Simulation summary

Within DFT (PBEsol), monoclinic (P21/c) HfO<sub>2</sub> with Y on 12.5% and Ti on 6.25% of cation sites and compensating vacancies on 3.12% of O sites (fully relaxed Hf<sub>26</sub>Y<sub>4</sub>Ti<sub>2</sub>O<sub>62</sub> supercell, one special quasi-random structure) is found to have a mean static permittivity (at fixed strain) of 18.9, a lowest principal static permittivity (at fixed strain) of 15.5, a middle principal static permittivity (at fixed strain) of 19.6 and a highest principal static permittivity (at fixed strain) of 21.8.
Within r²SCAN+rVV10//rev-vdW-DF2, surface-bound MoONCl on (001)-oriented, Mo/N-terminated beta-phase Mo<sub>2</sub>N (remark: the same calculation in rev-vdW-DF2 missed its lab check) is found to have a formation energy (against Mo(s), HCl(g), NH3(g), H2O(g) and H2(g)) of -2.77 eV.
the aqueous cleavage of the Al-O bond of [Al(OH)3-OSi(OH)3]⁻ (a cluster model of a silicate of Al) by acid hydrolysis with H3O⁺ (hydrolysis in 1 M etchant with 3 extra explicit solvent waters) was studied in ωB97M-V/SMD//B3LYP-D4 (remark: this method missed its lab check; includes the metal's uptake of water; the metal may hold too few waters; forms with a further bridge, which can be much lower, were left out), where its Gibbs energy of the reactant complex relative to the separated reactants (25 °C) equals -21.0 kJ/mol, its Gibbs energy of the transition state relative to the separated reactants (Al-O breaks, 25 °C) equals 22.1 kJ/mol and its Gibbs energy of the product complex relative to the separated reactants (25 °C) equals 2.8 kJ/mol.
Within r²SCAN+rVV10, Si<sub>2</sub>Cl<sub>6</sub> on fluorinated wurtzite ZnO(10-10) with 11.9 F/nm² (molecular adsorbate, areal density 0.75 nm⁻²) (remark: not checked against measurements; the surface is metastable, as it has a lower form; at best metastable, as a reacted form is lower in r2SCAN+rVV10) is found to have an adsorption energy (negative if bound) of -0.73 eV.
Within r²SCAN+rVV10//rev-vdW-DF2, NO on the methylcyclopentadienyl-modified Ir(111) slab (initial MeCp surface density 1.9 per nm²) (periodic surface cell of 1.61 square nanometres) (remark: the same calculation in rev-vdW-DF2 missed its lab check on clean surfaces; the clean surface's cell may differ in width) is found to have a change in adsorption energy from the clean surface (positive if weaker) of -0.08 eV.
a two-atom system of uncharged H and K in free space (ΔE = E<sub>pair</sub> − ΣE_atom, lowest electronic state identified) was studied in scalar-relativistic r²SCAN (remark: not checked against measurements), where its interaction energy (0.6 Å apart) equals 42.66 eV, its interaction energy (0.7 Å apart) equals 26.54 eV, its interaction energy (0.8 Å apart) equals 17.48 eV, its interaction energy (0.9 Å apart) equals 12.14 eV, its interaction energy (1 Å apart) equals 8.398 eV and its interaction energy (1.1 Å apart) equals 5.729 eV.
Within TASK on r²SCAN geometries, GaAs (F-43m) with Te replacing 3.7% of the As atoms (8.1×10²⁰ cm⁻³) (non-SOC calculation, ordered array of neutral impurities, host at its undoped r2SCAN lattice constants) (remark: not checked against measurements) is found to have a shift of the valence band edge on doping (aligned at the host's cores) of -0.064 eV, a spectral weight kept by the valence band edge of 99 %, a share of the valence band edge on Te of 3.1 %, a shift of the conduction band edge on doping (aligned at the host's cores) of -0.039 eV, a spectral weight kept by the conduction band edge of 97 % and a share of the conduction band edge on Te of 0.8 %.
Within r²SCAN-D4/SMD//B3LYP-D4, the aqueous cleavage of the Si-O bond of Si(CH3)2-O in the ring Si(CH3)2O(SiH2O)2 (a cluster model of a low-k organosilicate) by water (3 further explicit waters, in pure water, direct path with no adduct) (remark: this method missed its lab check; the change with temperature is unreliable) is found to have a log10 of the Eyring rate per bond in s⁻¹ (80 °C, in pure water) of -6.3 and a log10 of the Eyring rate per bond in s⁻¹ (160 °C, in pure water) of -4.3.
Within PBE0-D3(BJ) on r²SCAN+rVV10 geometries, one Ar atom in porous OSG low-k dielectric (SiCOH) with Si:CH3 = 3:2 (represented by Si<sub>27</sub>C<sub>18</sub>O<sub>45</sub>H<sub>54</sub>) (lowest-energy interstitial site of one cell, centre 2.85 Å from the nearest pristine host atom, shortest contact with the host Ar···H 2.89 Å) (remark: not checked against measurements; the glass is a bond-switching model) is found to have a solution energy (from the free gas, negative if bound) of -0.16 eV.
The reaction N-H* + Ru(EtCp)(NC4H4) → N-Ru(EtCp)* + pyrrole (Ru(EtCp)(NC4H4) = (ethylcyclopentadienyl)(pyrrolyl)ruthenium) on OH- and NH-terminated β-Si<sub>3</sub>N<sub>4</sub>(0001) (6.0 OH/nm², 6.0 NH/nm²) (1.50 nm² supercell, gas pressure 10 Pa) was studied in transition-state theory on ωB97M-V//r²SCAN+rVV10 (remark: r2SCAN+rVV10 missed its lab check on sticking probabilities; a higher saddle may lie on the way; other bonds change too; the saddle may be that of another motion; the slab has a lower form; with estimated vibrations), where its log10 of the net rate per site in s⁻¹, ignoring competing reactions (150 °C) equals -9.3, its log10 of the net rate per site in s⁻¹, ignoring competing reactions (250 °C) equals -6.8, its log10 of the net rate per site in s⁻¹, ignoring competing reactions (350 °C) equals -5.3 and its log10 of the net rate per site in s⁻¹, ignoring competing reactions (450 °C) equals -4.4.
Within DFT (LDA), Ca-Hf codoped zincblende AlN with 4.17% and 4.17% of the cations replaced, respectively (fully relaxed Al<sub>44</sub>Ca<sub>2</sub>Hf<sub>2</sub>N<sub>48</sub> supercell, one special quasi-random structure) (remark: not checked against measurements) is found to have an energy relative to the wurtzite phase of 68.4 meV per formula unit.
A vacancy of In in zinc-blende InP (F-43m) (charge -1, spin 1, about C2v symmetry, nucleus: In with 4 P at 2.53 to 2.59 Å, 4.86 Å from the atom with the most spin, mean of 4 alike) was studied in PBEsol on HSE06 geometries (remark: a lower, rearranged state exists; the ground state is unsure), where its net spin on the atom (in its Voronoi cell) equals 0.009 electrons.
Within PBE0-D3(BJ)//ωB97X-D3(BJ), the reaction MgCl(SH)(g) + e⁻ → MgCl(g) + SH⁺(g) + 2e⁻ (remark: not checked against measurements) is found to have a thermochemical threshold energy at 0 K of 13.77 eV.
initially bare bixbyite In2O3(111), after replacing 0.6 O per nm² by S (1.78 nm² cell) was studied in r²SCAN+rVV10 (remark: from a provisional projection), where its mean S-In ICOHP (added S bonded to 3 In) equals -4.32 eV and its mean S-In bond order ICOBI (added S bonded to 3 In) equals 0.68.
Ru(CH<sub>2</sub>CHCH<sub>2</sub>)(a) → Ru(CH<sub>2</sub>CCH<sub>2</sub>)(a) + H(a) on the Ru(0001) facet was studied in r²SCAN+rVV10//rev-vdW-DF2 (remark: this method puts whole depositions too far uphill), where its reaction energy (each species adsorbed separately) equals -0.22 eV.
Pu2C3-type yttrium sesquicarbide (at the r2SCAN equilibrium geometry) was studied in LAK, where its ballistic conductance per area (across the (001) plane) equals 0.121 ×10¹⁵ S/m², its ballistic conductance per area (across the (110) plane) equals 0.124 ×10¹⁵ S/m² and its ballistic conductance per area (across the (111) plane) equals 0.126 ×10¹⁵ S/m².